Computed values

W₄Pt (R3̄m) was studied in PBEsol, where its ΔHf equals 0.15 eV atom⁻¹.
Within PBEsol, RbTaSe₂ (P6̄m2) is found to have a ΔHf of -0.91 eV atom⁻¹.
CsSrIrH6 (F-43m) was studied in HSE06 (remark: doubtful: it includes the strain energy of another functional's geometry), where its ΔHf equals -0.52 eV atom⁻¹.
HfSi (Cmcm) was studied in r2SCAN+SOC (remark: doubtful: it includes the strain energy of another functional's geometry), where its ΔHf equals -0.85 eV atom⁻¹. In the lab, HfSi (Pnma) shows a formation enthalpy of -34 kcal/mol (298 K, listed as formation energy).
Within HSE06, Ru₃As₂ (P3̄m1) is found to have a ΔHf of -0.27 eV atom⁻¹.
SrZn₂Al₂ (P4/mmm) was studied in MACE-MPA-0 (machine-learned potential), where its ΔHf equals -0.25 eV atom⁻¹.
Within HSE06, Sc₄InSiC₂ (P6̄m2) is found to have a ΔHf of -0.68 eV atom⁻¹.
MoNi₆In (P4/mmm) was studied in PET-OMat-S (machine-learned potential), where its ΔHf equals -0.08 eV atom⁻¹.
IrCu₂Al (F4̄3m) was studied in rSCAN (remark: doubtful: it includes the strain energy of another functional's geometry), where its ΔHf equals -0.33 eV atom⁻¹.
Within PBEsol+SOC, CsAcTe2 (P63/mmc) (remark: doubtful: it includes the strain energy of another functional's geometry) is found to have a ΔHf of -1.44 eV atom⁻¹.
Within HSE06, Cs4Cu4Te3Se (Cm) is found to have a ΔHf of -0.79 eV atom⁻¹.
Within PET-OMAD-S (machine-learned potential), La₄N₂Se₃ (C2/c) is found to have a ΔHf of -1.72 eV atom⁻¹.
LaPdSb (F-43m) was studied in r2SCAN, where its ΔHf equals -1.26 eV atom⁻¹.
Mg₂CoAg (P4/mmm) was studied in SCAN+rVV10 (remark: doubtful: a missing or small moment may come from starting with too little spin, or none), where its ΔHf equals 0.02 eV atom⁻¹.
Within r2SCAN, SrCa₂Cu (P4mm) is found to have a ΔHf of 0.03 eV atom⁻¹.
Within vdW-DF, Ta₃Cu₂Al₃ (P3m1) (remark: doubtful: it includes the strain energy of another functional's geometry) is found to have a ΔHf of -0.01 eV atom⁻¹.